When trigonal iron cobalt silicide Fe₃Co₄Si₂ (P-3m1) is calculated with HSE (remark: doubtful), the energy of formation is -0.45 eV per atom.

When tetragonal tantalum palladium antimonide Ta₂PdSb₃ (P-4m2) is calculated with r²SCAN, the bulk modulus is 141 GPa.

When orthorhombic PbCu₃Te₂Se₂ (Fmm2) is calculated with r²SCAN, the energy of formation is -0.20 eV per atom.

We ran HSE06@PBE on BaSnZr2O6 (Amm2) and found that its theoretical band gap is 4.48 eV.